hcp Ni (P63/mmc), (0001) surface by r2SCAN -> surface energy γ 2.0 J/m^2 [experiment: Ni (Fm-3m): mean surface energy 1.94 J/m² (at melting point, in vacuum, zero creep)]
Al5V4 (11-3) (C2/m, no. 12) by r2SCAN -> surface energy γ 1.8 J/m^2
Hg3SeS2 (100) (C2, no. 5) by r2SCAN -> surface energy γ 0.2 J/m^2
Hf5LiTe10 (01-1) (P-1, no. 2), another cut by r2SCAN+rVV10 -> surface energy γ 0.2 J/m^2
Ag3SbSe4 (I-42m), (001) surface by r2SCAN+rVV10 -> surface energy γ 0.3 J/m^2
Ag2MgCa6 (101) (Immm, no. 71) by r2SCAN -> surface energy γ 0.6 J/m^2
AlOs2Er2 (001) (Immm, no. 71) by r2SCAN -> surface energy γ 1.3 J/m^2
Mg2GeO4 (110) (Imma, no. 74) by r2SCAN -> surface energy γ 1.1 J/m^2
Ca8Mg8(NO4)(AsO4)7F8 (C2), (110) surface by r2SCAN -> surface energy γ 0.9 J/m^2
Fe4YGe2 (010) (Pnnm, no. 58) by r2SCAN -> surface energy γ 1.9 J/m^2
ThRu3C (Pm-3m), (111) surface by r2SCAN+rVV10 -> surface energy γ 2.5 J/m^2
TaTiN (111) (P4/nmm, no. 129) by r2SCAN+rVV10 -> surface energy γ 2.6 J/m^2
Ba2Ga6O11 (Pnnm), (031) surface by r2SCAN (remark: may be polar) -> surface energy γ 1.3 J/m^2
TiCa6O8 (111) (Fm-3m, no. 225) by r2SCAN -> surface energy γ 1.6 J/m^2
VHf4Sr23O32 (001) (Cmmm, no. 65) by r2SCAN -> surface energy γ 0.7 J/m^2
In2ZnCu2S5 (100) (Cm, no. 8) by r2SCAN (remark: may be polar) -> surface energy γ 0.7 J/m^2
SbTe16Se7O56 (Cm), (20-1) surface by r2SCAN+rVV10 -> surface energy γ 0.4 J/m^2
A-site-ordered perovskite Ru4Cu3SrO12 (211) by r2SCAN -> surface energy γ 1.5 J/m^2
Mo3MnB4 (Pm), (012) surface by r2SCAN -> surface energy γ 2.7 J/m^2
Sr2InRuO6 (P21/c), (10-2) surface by r2SCAN -> surface energy γ 1.5 J/m^2
delta-Al3Ni2 (10-10), no spin by r2SCAN -> surface energy γ 2.0 J/m^2
SnY4N3 (10-12) (P6_3/mmc, no. 194) by r2SCAN+rVV10 -> surface energy γ 1.7 J/m^2
CuAlSeS (Cc), (010) surface by r2SCAN -> surface energy γ 0.5 J/m^2
MgTl2Te2 (130) (Ibam, no. 72) by r2SCAN -> surface energy γ 0.2 J/m^2